DFT results

harmonic transition-state theory on rev-vdW-DF2 predicts that the elementary step cyclo[C(CH)CHCHCHCH]* → cyclo[C(C)CHCHCHCH]* + H* on the Ru(0001) surface (remark: this method missed its lab check on barriers) has a log10 of the forward rate constant in s⁻¹ at 200 °C of 10.2, a log10 of the forward rate constant in s⁻¹ at 300 °C of 10.8, a log10 of the forward rate constant in s⁻¹ at 400 °C of 11.1 and a base-10 logarithm of the per-site reverse rate constant in s⁻¹ at 300 °C and unit coverages of 7.7.
harmonic transition-state theory on RPBE//rev-vdW-DF2 gives the elementary step CH$_3$CHCH$_2$* → CH$_2$CHCH$_2$* + H* on CO-covered Rh(111) with 9.9 preadsorbed CO per nm² (lateral cell area: 1.01 nm²) (remark: the reactant is unbound in this method, so this means little) a log10 of the forward rate constant in s⁻¹ at 200 °C of 9.0, a log10 of the forward rate constant in s⁻¹ at 300 °C of 9.7 and a log10 of the forward rate constant in s⁻¹ at 400 °C of 10.1.